Ti2NiPt2CuZn2 (space group P-4m2) | r²SCAN | sizes of spin moments (with spin-orbit coupling, Ni) 0.63 μB
Ba4PdTaO8 (space group Cmmm) | r²SCAN | sizes of spin moments (with spin-orbit coupling, Pd) 0.58 μB
MnPt4CuGa2 (space group P4/mmm) | r²SCAN | sizes of spin moments (with spin-orbit coupling, Mn) 3.94 μB
Yb2Cu3(TeO3)4Cl4 (space group P-1) | r2SCAN+rVV10 | sizes of spin moments (with spin-orbit coupling, Yb) 0.84 μB | sizes of spin moments (with spin-orbit coupling, Cu) 0.63 μB
NiIr2Se5 (space group Cmcm) | r2SCAN+rVV10 | sizes of spin moments (with spin-orbit coupling, Ni) 0.58 μB
Cs2NiAuBr6 (space group I4/mmm) | r2SCAN+U+rVV10 | sizes of spin moments (with spin-orbit coupling, Ni) 1.49 μB | sizes of spin moments (with spin-orbit coupling, Au) 0.27 μB
NbFe4Pt5 (space group P4/mmm) | r²SCAN | sizes of spin moments (with spin-orbit coupling, Fe) 3.30 μB
NaCuUS3 (space group Cmcm) | r²SCAN | sizes of spin moments (with spin-orbit coupling, U) 1.82 μB | net spin moment (with spin-orbit coupling) 1.89 μB per formula unit
NiRh3Ir (space group P-1) | r²SCAN | sizes of spin moments (with spin-orbit coupling, Ni) 0.77 μB | net spin moment (with spin-orbit coupling) 1.50 μB per formula unit
Bi2AmO4At (space group P4/mmm) | r²SCAN | sizes of spin moments (with spin-orbit coupling, Am) 5.33 μB
Sr2AuF6 (space group Cmce) | r²SCAN | sizes of spin moments (with spin-orbit coupling, Au) 0.57 μB
TaCoNiZn (space group F-43m) | r²SCAN | sizes of spin moments (with spin-orbit coupling, Co) 1.42 μB | sizes of spin moments (with spin-orbit coupling, Ni) 0.58 μB | net spin moment (with spin-orbit coupling) 1.97 μB per formula unit
Cs2PbFeCl6 (space group Immm) | r2SCAN+U+rVV10 | sizes of spin moments (with spin-orbit coupling, Fe) 3.59 μB
RbTl2UBr6 (space group R3) | r2SCAN+U | sizes of spin moments (with spin-orbit coupling, U) 2.68 μB | net spin moment (with spin-orbit coupling) 2.90 μB per formula unit
Yb2CdO2(SO4) (space group P-1) | r²SCAN | sizes of spin moments (with spin-orbit coupling, Yb) 0.38 μB | net spin moment (with spin-orbit coupling) 0.78 μB per formula unit
VTe2 (space group R-3m) | r2SCAN+rVV10 | sizes of spin moments (with spin-orbit coupling, V) 1.24 μB
BaPdSbO6 (space group P312) | r²SCAN | sizes of spin moments (with spin-orbit coupling, Pd) 0.25 μB | net spin moment (with spin-orbit coupling) 0.99 μB per formula unit
La5Sn3 (space group I4/mcm) | r²SCAN | sizes of spin moments (with spin-orbit coupling, La) 0.33 μB | net spin moment (with spin-orbit coupling) 3.47 μB per formula unit
SrCrNpO6 (space group P-31c) | r²SCAN | sizes of spin moments (with spin-orbit coupling, Cr) 1.57 μB | sizes of spin moments (with spin-orbit coupling, Np) 1.00 μB | net spin moment (with spin-orbit coupling) 2.93 μB per formula unit
GdOs2B2 (space group Fddd) | r²SCAN | sizes of spin moments (with spin-orbit coupling, Gd) 6.97 μB | net spin moment (with spin-orbit coupling) 6.95 μB per formula unit
Cs4La3PaSe8 (space group R-3m) | r2SCAN+rVV10 | sizes of spin moments (with spin-orbit coupling, Pa) 1.15 μB
TaMnSi (space group P-62m) | r²SCAN | sizes of spin moments (with spin-orbit coupling, Mn) 2.55 μB
EuPt2(SO4)4 (space group C2/m) | r²SCAN | sizes of spin moments (with spin-orbit coupling, Eu) 6.18 μB | sizes of spin moments (with spin-orbit coupling, Pt) 0.21 μB | net spin moment (with spin-orbit coupling) 5.21 μB per formula unit
Yb2Sn2O7 (space group Fd-3m) | r²SCAN | sizes of spin moments (with spin-orbit coupling, Yb) 0.83 μB | net spin moment (with spin-orbit coupling) 1.84 μB per formula unit
CaEu2TeO6 (space group R-3) | r²SCAN | sizes of spin moments (with spin-orbit coupling, Eu) 6.70 μB | net spin moment (with spin-orbit coupling) 13.94 μB per formula unit
TiTcCoSn (space group F-43m) | r²SCAN | sizes of spin moments (with spin-orbit coupling, Co) 0.51 μB
Ra2AmTaO6 (space group I4/m) | r²SCAN | sizes of spin moments (with spin-orbit coupling, Am) 5.17 μB | net spin moment (with spin-orbit coupling) 5.82 μB per formula unit
MnSn2I6 (space group P-31m) | r2SCAN+U+rVV10 | sizes of spin moments (with spin-orbit coupling, Mn) 4.64 μB
Hf6FeCo (space group Amm2) | r²SCAN | sizes of spin moments (with spin-orbit coupling, Fe) 1.58 μB | sizes of spin moments (with spin-orbit coupling, Co) 0.82 μB
ScHfTi (space group P-6m2) | r²SCAN | sizes of spin moments (with spin-orbit coupling, Ti) 0.60 μB | net spin moment (with spin-orbit coupling) 0.58 μB per formula unit
Hf3ZrCo8 (space group R3m) | r²SCAN | sizes of spin moments (with spin-orbit coupling, Hf) 0.28 μB | sizes of spin moments (with spin-orbit coupling, Zr) 0.33 μB | sizes of spin moments (with spin-orbit coupling, Co) 1.34 μB | net spin moment (with spin-orbit coupling) 8.06 μB per formula unit
Ba2FeWO6 (space group Immm) | r2SCAN+U | sizes of spin moments (with spin-orbit coupling, Fe) 3.50 μB